Calculated properties

Task: estimate the BEEF-vdW result for HfCuGa$_{2}$ in Cmcm, no. 63.
Answer: cell volume per atom 16.3 Å³ per atom

Task: estimate the r2SCAN result for VSnPtTe$_{6}$ in Cm, no. 8.
Answer: enthalpy of formation -0.33 eV per atom